{"compound": "Zr3NbTi4Si8 (zirconium niobium titanium silicide)", "space_group": "#25", "system": "+0.8% biaxial strain in the (001) plane", "method": "PBE", "DOS within ~0.4 eV of EF [states/eV per atom]": 0.580, "E_strain [meV atom⁻¹]": 1.478, "average in-plane normal stress (+ tensile, − compressive) [GPa]": 1.827}
{"compound": "MgRe4O8", "space_group": "R-3m", "method": "PBE", "DOS within ~0.4 eV of EF [states/eV per atom]": 0.238}
{"compound": "BiScPI", "space_group": "#156", "method": "LDA", "DOS within ~0.4 eV of EF [states/eV per atom]": 0.572}
{"compound": "Ti-Sn compound Ti5Sn3", "space_group": "#193", "method": "BLYP", "DOS within ~0.4 eV of EF [states/eV per atom]": 1.066}
{"compound": "KFe2S6 (potassium iron sulfide)", "space_group": "#227", "method": "PBE", "remark": "not the ground state", "DOS within ~0.4 eV of EF [states/eV per atom]": 0.805, "DOS spin polarization near EF [%]": -31.09, "maximum site-projected spin moment [μB]": 1.757}
{"compound": "MoReSn2S8 (molybdenum rhenium tin sulfide)", "space_group": "#156", "method": "LDA", "DOS within ~0.4 eV of EF [states/eV per atom]": 0.255}
{"compound": "VCr2Ta3C6 (vanadium chromium tantalum carbide)", "space_group": "#143", "method": "LDA", "DOS within ~0.4 eV of EF [states/eV per atom]": 0.490}
{"compound": "NiRu3Si8", "space_group": "Pm-3m", "method": "LAK", "DOS within ~0.4 eV of EF [states/eV per atom]": 0.411}
{"compound": "Sn3C2Ge", "space_group": "#6", "method": "PBE", "DOS within ~0.4 eV of EF [states/eV per atom]": 0.104}
{"compound": "Mo-Ga compound Mo2Ga5", "space_group": "#127", "system": "+1.8% shear strain between [100] and [001]", "method": "PBEsol", "DOS within ~0.4 eV of EF [states/eV per atom]": 0.471, "E_strain [meV atom⁻¹]": 0.675, "σ_shear [GPa]": 0.779}
{"compound": "Co-Pt-Ni compound Co9PtNi2", "space_group": "#123", "method": "LDA", "DOS within ~0.4 eV of EF [states/eV per atom]": 1.161, "DOS spin polarization near EF [%]": -55.99, "maximum site-projected spin moment [μB]": 1.646}
{"compound": "Cs2LiMnC6N6", "space_group": "#225", "method": "PBE", "remark": "doubtful", "DOS within ~0.4 eV of EF [states/eV per atom]": 0.233, "DOS spin polarization near EF [%]": -100}
{"compound": "Fe2NiB (iron nickel boride)", "space_group": "#82", "system": "+1.5% biaxial strain in the (001) plane", "method": "PBEsol", "DOS within ~0.4 eV of EF [states/eV per atom]": 0.907, "DOS spin polarization near EF [%]": -25.14, "maximum site-projected spin moment [μB]": 1.989, "average in-plane normal stress (+ tensile, − compressive) [GPa]": 6.432}
{"compound": "CoPt7Si8 (cobalt platinum silicide)", "space_group": "#6", "method": "PBE", "DOS within ~0.4 eV of EF [states/eV per atom]": 0.261}
{"compound": "Mn-Fe-Pd compound MnFePd", "space_group": "#107", "method": "vdW-DF-cx", "DOS within ~0.4 eV of EF [states/eV per atom]": 1.179, "maximum site-projected spin moment [μB]": 2.505}
{"compound": "Ta-Ir-Co-Al compound Ta3Ir2Co6Al", "space_group": "#8", "system": "at 3 GPa", "method": "PBE", "DOS within ~0.4 eV of EF [states/eV per atom]": 1.098}